Relaxed structures from a DFT study of the reaction BCl3(g) → BCl2* + Cl* (dissociative adsorption) at two bonded surface atoms (bare Ge and bare Ge) on otherwise H-covered Ge(110)

They can include metastable forms and reference structures, such as a clean host or a free molecule. Learned potentials proposed many of the starting structures, and made any amorphous part.

A slab (BCl3Ge60H22), relaxed in r2SCAN+rVV10 with the first 24 atoms held:
86
Lattice="12.0007 0 0 0 11.3144 0 0 0 25" pbc="T T F"
H 0 0.889 6
H 4 0.889 6
H 8.001 0.889 6
H 2 3.354 6
H 6 3.354 6
H 10.001 3.354 6
H 0 6.546 6
H 4 6.546 6
H 8.001 6.546 6
H 2 9.011 6
H 6 9.011 6
H 10.001 9.011 6
Ge 0 0 7.257
Ge 4 0 7.257
Ge 8.001 0 7.257
Ge 2 4.243 7.257
Ge 6 4.243 7.257
Ge 10.001 4.243 7.257
Ge 0 5.657 7.257
Ge 4 5.657 7.257
Ge 8.001 5.657 7.257
Ge 2 9.9 7.257
Ge 6 9.9 7.257
Ge 10.001 9.9 7.257
Ge 0.002 1.417 9.235
Ge 3.998 1.416 9.238
Ge 8 1.417 9.233
Ge 2.001 2.831 9.25
Ge 5.999 2.825 9.233
Ge 10.001 2.825 9.232
Ge 0.004 7.071 9.235
Ge 3.998 7.073 9.234
Ge 7.999 7.075 9.233
Ge 2 8.487 9.239
Ge 5.998 8.486 9.238
Ge 10.003 8.482 9.235
Ge 0.002 0.004 11.225
Ge 3.997 0.004 11.232
Ge 8.002 -0.001 11.219
Ge 6 4.239 11.223
Ge 10.002 4.244 11.217
Ge 0 5.657 11.227
Ge 4 5.654 11.225
Ge 8 5.656 11.219
Ge 2 9.899 11.234
Ge 5.998 9.904 11.228
Ge 10.003 9.903 11.221
Ge 2 4.238 11.262
Ge 4.008 1.396 13.243
Ge 8.01 1.412 13.208
Ge 11.984 1.412 13.223
Ge 6.006 2.816 13.209
Ge 9.996 2.84 13.21
Ge 4.004 7.091 13.204
Ge 8.003 7.079 13.201
Ge 11.992 7.074 13.213
Ge 1.99 8.485 13.231
Ge 6.011 8.492 13.223
Ge 9.999 8.494 13.214
Ge 1.999 2.803 13.266
Ge 4.003 5.579 15.118
Ge 6.041 4.243 15.181
Ge 9.987 4.268 15.181
Ge 8.004 5.667 15.175
Ge 11.988 5.654 15.185
Ge 1.989 9.909 15.205
Ge 6.025 9.905 15.203
Ge 9.996 9.917 15.19
Ge 4.01 11.259 15.203
Ge 8.005 11.31 15.183
Ge 11.996 11.296 15.187
Ge 1.968 4.239 15.268
H 8.01 0.898 16.432
H 11.988 0.883 16.435
H 6.06 3.358 16.435
H 9.944 3.361 16.42
H 11.979 6.549 16.438
H 7.996 6.555 16.432
H 9.991 9.016 16.439
H 4.021 0.839 16.451
H 1.946 9.024 16.459
H 6.071 9.016 16.453
Cl 4.009 6.838 16.933
B 1.987 3.477 17.192
Cl 3.475 3.115 18.023
Cl 0.498 3.381 18.103

A slab (BCl3Ge60H22), relaxed in r2SCAN+rVV10 with the first 24 atoms held:
86
Lattice="12.0007 0 0 0 11.3144 0 0 0 25" pbc="T T F"
H 0 0.889 6
H 4 0.889 6
H 8.001 0.889 6
H 2 3.354 6
H 6 3.354 6
H 10.001 3.354 6
H 0 6.546 6
H 4 6.546 6
H 8.001 6.546 6
H 2 9.011 6
H 6 9.011 6
H 10.001 9.011 6
Ge 0 0 7.257
Ge 4 0 7.257
Ge 8.001 0 7.257
Ge 2 4.243 7.257
Ge 6 4.243 7.257
Ge 10.001 4.243 7.257
Ge 0 5.657 7.257
Ge 4 5.657 7.257
Ge 8.001 5.657 7.257
Ge 2 9.9 7.257
Ge 6 9.9 7.257
Ge 10.001 9.9 7.257
Ge 4.006 1.414 9.236
Ge 7.991 1.412 9.24
Ge 11.997 1.414 9.236
Ge 1.999 2.817 9.229
Ge 5.999 2.833 9.236
Ge 9.996 2.825 9.237
Ge 0.002 7.078 9.229
Ge 4.002 7.073 9.243
Ge 8.003 7.074 9.237
Ge 2.005 8.486 9.237
Ge 6.002 8.484 9.238
Ge 10.002 8.49 9.238
Ge 0.013 0.008 11.234
Ge 4.012 0 11.228
Ge 7.99 0.002 11.241
Ge 5.999 4.244 11.228
Ge 9.998 4.247 11.223
Ge 2.007 4.255 11.209
Ge -0.001 5.664 11.218
Ge 4.004 5.666 11.25
Ge 7.997 5.662 11.228
Ge 2.013 9.904 11.226
Ge 5.993 9.874 11.248
Ge 10.001 9.918 11.223
Ge 0.002 1.428 13.232
Ge 4.04 1.415 13.22
Ge 7.996 1.428 13.23
Ge 2.033 2.816 13.224
Ge 10.008 2.835 13.217
Ge 6.012 2.866 13.239
Ge 7.995 7.061 13.232
Ge 11.986 7.121 13.177
Ge 5.969 8.443 13.25
Ge 2.009 8.492 13.219
Ge 9.969 8.503 13.206
Ge 3.947 6.993 13.314
Ge 2.23 4.625 14.847
Ge 0.049 5.668 15.139
Ge 5.952 4.319 15.196
Ge 10.048 4.27 15.18
Ge 8.02 5.622 15.196
Ge 2 9.921 15.194
Ge 5.995 9.905 15.203
Ge 9.991 9.917 15.185
Ge 4.003 11.303 15.196
Ge 7.991 11.3 15.193
Ge 11.995 11.294 15.19
Ge 4.108 5.949 15.651
H 4.003 0.9 16.439
H 11.969 0.869 16.448
H 6.078 3.359 16.4
H 10.094 3.384 16.439
H 8.05 6.541 16.434
H 0.097 6.572 16.385
H 1.998 9.024 16.446
H 10.001 9.015 16.434
H 7.989 0.871 16.454
H 6.002 9.034 16.474
Cl 1.505 3.028 17.682
B 2.523 4.168 18.545
Cl 4.175 3.751 18.871
Cl 1.857 5.675 19.084

A slab (BCl3Ge60H22), relaxed in r2SCAN+rVV10 with the first 24 atoms held:
86
Lattice="12.0007 0 0 0 11.3144 0 0 0 25" pbc="T T F"
H 0 0.889 6
H 4 0.889 6
H 8.001 0.889 6
H 2 3.354 6
H 6 3.354 6
H 10.001 3.354 6
H 0 6.546 6
H 4 6.546 6
H 8.001 6.546 6
H 2 9.011 6
H 6 9.011 6
H 10.001 9.011 6
Ge 0 0 7.257
Ge 4 0 7.257
Ge 8.001 0 7.257
Ge 2 4.243 7.257
Ge 6 4.243 7.257
Ge 10.001 4.243 7.257
Ge 0 5.657 7.257
Ge 4 5.657 7.257
Ge 8.001 5.657 7.257
Ge 2 9.9 7.257
Ge 6 9.9 7.257
Ge 10.001 9.9 7.257
Ge 0.002 1.417 9.235
Ge 3.997 1.416 9.238
Ge 8 1.417 9.233
Ge 5.998 2.826 9.233
Ge 10.001 2.826 9.232
Ge 0.004 7.071 9.236
Ge 3.997 7.073 9.234
Ge 7.999 7.075 9.233
Ge 2 8.487 9.239
Ge 5.998 8.486 9.238
Ge 10.003 8.482 9.235
Ge 2 2.832 9.25
Ge 0.001 0.004 11.225
Ge 3.996 0.005 11.232
Ge 6 4.239 11.223
Ge 10.001 4.244 11.217
Ge 0 5.657 11.228
Ge 4 5.655 11.225
Ge 8 5.656 11.219
Ge 1.999 9.898 11.235
Ge 5.997 9.904 11.229
Ge 10.002 9.903 11.221
Ge 8.001 11.313 11.219
Ge 2 4.238 11.263
Ge 4.008 1.396 13.244
Ge 8.01 1.412 13.207
Ge 11.984 1.412 13.223
Ge 6.006 2.816 13.209
Ge 9.996 2.84 13.21
Ge 4.003 7.091 13.205
Ge 8.003 7.079 13.201
Ge 11.992 7.074 13.214
Ge 1.99 8.485 13.232
Ge 6.011 8.492 13.223
Ge 9.999 8.494 13.214
Ge 1.999 2.804 13.267
Ge 4.002 5.579 15.12
Ge 6.04 4.243 15.181
Ge 9.986 4.267 15.18
Ge 8.004 5.667 15.175
Ge 11.987 5.654 15.186
Ge 1.988 9.909 15.206
Ge 6.024 9.904 15.203
Ge 9.996 9.917 15.19
Ge 4.01 11.259 15.203
Ge 8.004 11.309 15.182
Ge 11.996 11.297 15.187
Ge 1.967 4.239 15.27
H 8.009 0.897 16.43
H 11.987 0.884 16.435
H 6.06 3.357 16.435
H 9.945 3.36 16.42
H 11.978 6.548 16.439
H 7.995 6.554 16.432
H 9.99 9.017 16.439
H 4.021 0.84 16.451
H 1.946 9.023 16.459
H 6.072 9.016 16.454
Cl 4.011 6.839 16.934
B 1.987 3.478 17.194
Cl 3.476 3.113 18.023
Cl 0.5 3.384 18.107

A slab (BCl3Ge60H22), relaxed in r2SCAN+rVV10 with the first 24 atoms held:
86
Lattice="12.0007 0 0 0 11.3144 0 0 0 25" pbc="T T F"
H 0 0.889 6
H 4 0.889 6
H 8.001 0.889 6
H 2 3.354 6
H 6 3.354 6
H 10.001 3.354 6
H 0 6.546 6
H 4 6.546 6
H 8.001 6.546 6
H 2 9.011 6
H 6 9.011 6
H 10.001 9.011 6
Ge 0 0 7.257
Ge 4 0 7.257
Ge 8.001 0 7.257
Ge 2 4.243 7.257
Ge 6 4.243 7.257
Ge 10.001 4.243 7.257
Ge 0 5.657 7.257
Ge 4 5.657 7.257
Ge 8.001 5.657 7.257
Ge 2 9.9 7.257
Ge 6 9.9 7.257
Ge 10.001 9.9 7.257
Ge 0.002 1.417 9.235
Ge 3.998 1.416 9.238
Ge 8 1.417 9.233
Ge 2.001 2.832 9.25
Ge 5.999 2.825 9.232
Ge 10.002 2.826 9.232
Ge 0.004 7.071 9.236
Ge 3.998 7.073 9.234
Ge 7.999 7.074 9.233
Ge 2 8.487 9.239
Ge 5.998 8.486 9.238
Ge 10.003 8.482 9.235
Ge 0.002 0.004 11.225
Ge 3.996 0.005 11.232
Ge 8.001 -0.001 11.219
Ge 6 4.239 11.223
Ge 10.002 4.244 11.217
Ge 0.001 5.657 11.228
Ge 4.001 5.654 11.224
Ge 8 5.656 11.219
Ge 2 9.898 11.234
Ge 5.997 9.904 11.229
Ge 10.003 9.903 11.222
Ge 2 4.238 11.262
Ge 4.008 1.397 13.244
Ge 8.01 1.413 13.209
Ge 11.984 1.412 13.223
Ge 6.006 2.817 13.209
Ge 9.996 2.84 13.211
Ge 4.005 7.091 13.203
Ge 8.002 7.079 13.201
Ge 11.993 7.074 13.215
Ge 1.991 8.485 13.231
Ge 6.011 8.493 13.224
Ge 9.999 8.493 13.214
Ge 1.999 2.804 13.266
Ge 4.004 5.579 15.118
Ge 6.042 4.244 15.181
Ge 9.987 4.267 15.181
Ge 8.004 5.667 15.175
Ge 11.988 5.653 15.187
Ge 1.989 9.909 15.205
Ge 6.024 9.906 15.204
Ge 9.995 9.915 15.189
Ge 4.01 11.261 15.204
Ge 8.005 11.31 15.184
Ge 11.994 11.294 15.186
Ge 1.969 4.239 15.27
H 8.012 0.897 16.432
H 11.985 0.879 16.434
H 6.062 3.357 16.435
H 9.942 3.361 16.421
H 11.979 6.547 16.441
H 7.996 6.555 16.431
H 9.99 9.015 16.438
H 4.019 0.842 16.452
H 1.946 9.024 16.459
H 6.071 9.017 16.454
Cl 4.013 6.843 16.93
B 1.99 3.473 17.192
Cl 3.482 3.143 18.029
Cl 0.499 3.341 18.094

A slab (BCl3Ge60H22), relaxed in r2SCAN+rVV10 with the first 24 atoms held:
86
Lattice="12.0007 0 0 0 11.3144 0 0 0 25" pbc="T T F"
H 0 0.889 6
H 4 0.889 6
H 8.001 0.889 6
H 2 3.354 6
H 6 3.354 6
H 10.001 3.354 6
H 0 6.546 6
H 4 6.546 6
H 8.001 6.546 6
H 2 9.011 6
H 6 9.011 6
H 10.001 9.011 6
Ge 0 0 7.257
Ge 4 0 7.257
Ge 8.001 0 7.257
Ge 2 4.243 7.257
Ge 6 4.243 7.257
Ge 10.001 4.243 7.257
Ge 0 5.657 7.257
Ge 4 5.657 7.257
Ge 8.001 5.657 7.257
Ge 2 9.9 7.257
Ge 6 9.9 7.257
Ge 10.001 9.9 7.257
Ge 0.002 1.414 9.237
Ge 4 1.413 9.238
Ge 7.997 1.418 9.234
Ge 2.002 2.827 9.234
Ge 5.996 2.83 9.235
Ge 10.002 2.826 9.233
Ge 0.002 7.074 9.233
Ge 8 7.075 9.232
Ge 2.002 8.484 9.238
Ge 5.998 8.483 9.235
Ge 10.001 8.483 9.233
Ge 4 7.069 9.25
Ge 4.001 0 11.233
Ge 2 4.246 11.225
Ge 6 4.244 11.227
Ge 10 4.245 11.219
Ge 0 5.661 11.224
Ge 8 5.657 11.217
Ge 2.004 9.894 11.232
Ge 5.999 9.895 11.225
Ge 9.999 9.901 11.219
Ge 0.003 11.309 11.227
Ge 7.998 11.312 11.22
Ge 4 5.662 11.262
Ge 4.01 1.413 13.23
Ge 8.002 1.407 13.212
Ge 11.99 1.406 13.221
Ge 1.996 2.806 13.202
Ge 6.008 2.825 13.212
Ge 9.999 2.82 13.199
Ge 8.004 7.059 13.212
Ge 11.995 7.084 13.21
Ge 1.992 8.504 13.245
Ge 6.016 8.488 13.224
Ge 9.989 8.489 13.211
Ge 4.002 7.097 13.267
Ge 1.995 4.319 15.116
Ge 6.012 4.245 15.184
Ge 9.997 4.229 15.174
Ge 8.015 5.628 15.18
Ge 11.959 5.654 15.181
Ge 6.007 9.921 15.186
Ge 9.996 9.908 15.186
Ge 1.99 9.956 15.203
Ge 4.012 11.306 15.205
Ge 8.005 11.302 15.189
Ge 11.977 11.312 15.203
Ge 4.031 5.66 15.265
H 8.008 0.89 16.438
H 6.017 3.35 16.438
H 10.006 3.34 16.43
H 8.059 6.534 16.421
H 11.941 6.537 16.437
H 6.016 9.021 16.435
H 9.988 9.007 16.435
H 4.054 0.878 16.458
H 11.934 0.889 16.451
H 1.98 9.061 16.451
Cl 1.998 3.07 16.938
B 4.005 6.423 17.188
Cl 2.514 6.764 18.023
Cl 5.494 6.544 18.095

A slab (BCl3Ge60H22), relaxed in r2SCAN+rVV10 with the first 24 atoms held:
86
Lattice="12.0007 0 0 0 11.3144 0 0 0 25" pbc="T T F"
H 0 0.889 6
H 4 0.889 6
H 8.001 0.889 6
H 2 3.354 6
H 6 3.354 6
H 10.001 3.354 6
H 0 6.546 6
H 4 6.546 6
H 8.001 6.546 6
H 2 9.011 6
H 6 9.011 6
H 10.001 9.011 6
Ge 0 0 7.257
Ge 4 0 7.257
Ge 8.001 0 7.257
Ge 2 4.243 7.257
Ge 6 4.243 7.257
Ge 10.001 4.243 7.257
Ge 0 5.657 7.257
Ge 4 5.657 7.257
Ge 8.001 5.657 7.257
Ge 2 9.9 7.257
Ge 6 9.9 7.257
Ge 10.001 9.9 7.257
Ge 4.006 1.414 9.236
Ge 7.991 1.412 9.241
Ge 11.997 1.414 9.237
Ge 1.999 2.816 9.229
Ge 5.999 2.833 9.236
Ge 9.996 2.825 9.238
Ge 0.002 7.079 9.228
Ge 4.002 7.073 9.243
Ge 8.002 7.074 9.237
Ge 2.004 8.487 9.237
Ge 6.002 8.485 9.239
Ge 10.001 8.49 9.238
Ge 0.012 0.009 11.235
Ge 4.011 0.001 11.229
Ge 7.989 0.002 11.241
Ge 5.998 4.243 11.228
Ge 9.998 4.247 11.224
Ge 2.007 4.255 11.209
Ge 7.996 5.662 11.228
Ge 11.999 5.663 11.216
Ge 2.012 9.904 11.226
Ge 5.992 9.875 11.248
Ge 10 9.918 11.223
Ge 4.004 5.667 11.25
Ge 0.001 1.429 13.234
Ge 4.038 1.416 13.221
Ge 7.995 1.429 13.23
Ge 2.031 2.817 13.224
Ge 10.006 2.836 13.218
Ge 6.01 2.866 13.24
Ge 7.994 7.06 13.232
Ge 11.986 7.121 13.174
Ge 5.969 8.444 13.248
Ge 2.008 8.493 13.219
Ge 9.968 8.501 13.205
Ge 3.947 6.995 13.314
Ge 2.227 4.627 14.848
Ge 0.045 5.67 15.137
Ge 5.948 4.32 15.197
Ge 10.045 4.271 15.181
Ge 8.016 5.622 15.198
Ge 1.999 9.921 15.194
Ge 5.994 9.903 15.202
Ge 9.988 9.915 15.183
Ge 4.003 11.302 15.195
Ge 7.99 11.299 15.192
Ge 11.992 11.292 15.189
Ge 4.107 5.953 15.65
H 4.008 0.896 16.44
H 11.961 0.865 16.448
H 6.07 3.361 16.403
H 10.095 3.387 16.441
H 8.046 6.543 16.435
H 0.09 6.582 16.377
H 1.997 9.024 16.446
H 9.997 9.014 16.433
H 7.988 0.868 16.454
H 6.002 9.032 16.472
Cl 1.611 2.959 17.618
B 2.53 4.149 18.527
Cl 4.182 3.815 18.935
Cl 1.762 5.618 19.033
